compound; case; theory; remark; initial-state O 1s binding-energy shift (relative to its element's mean in the defect-free film) [eV]; initial-state O 1s binding-energy shift (relative to the same atom without the defect) [eV]
amorphous In-Zn mixed oxide with a molar In-to-Zn ratio of 5:1; "O atom (bonded to 2 In and 1 Zn; 1.75 Å from the defect) at interstitial H (charge +1; as a hydroxyl; nearest metals Zn at 2.4 Å, In at 2.6 Å, Zn at 2.7 Å, In at 2.7 Å and In at 2.8 Å)"; DFT (r2SCAN); "not checked against measurements; a learned potential made the glass; without the cell's charged background, about 0.2 eV higher per unit of positive charge; with the core hole its sign may differ"; 0.01; 0.19
amorphous In-Ga oxide (In:Ga = 1:5); "O atom (bonded to 1 In and 2 Ga; 2.88 Å from the defect) at an O vacancy (charge 0; the missing O was bonded to 1 In and 2 Ga; nearest metals Ga at 1.4 Å, In at 1.7 Å, Ga at 2.6 Å, Ga at 3.5 Å and Ga at 3.5 Å)"; DFT (r2SCAN); "not checked against measurements; a learned potential made the glass; includes a lasting rearrangement of the glass; with the core hole its sign may differ"; -0.07; -0.30